ferroelectric o-phase (Pca21) Hf<sub>0.5</sub>Zr<sub>0.5</sub>O<sub>2</sub> (001) layer between two grounded Mo (110) contacts, 8 cation planes thick, ordered alloy, bcc Mo strained to fit the film, abrupt single-domain model, polarization counted from cubic fluorite, with 1/2 H added for each outermost cation at its top interface, at the top electrode; LDA on r²SCAN+rVV10 geometries (remark: the same calculation in r2SCAN+rVV10 missed its lab check; includes any change in the interface's bonding); electron barrier change ΔΦ<sub>n</sub> upon polarization switching (away from the electrode minus toward it) -0.23 eV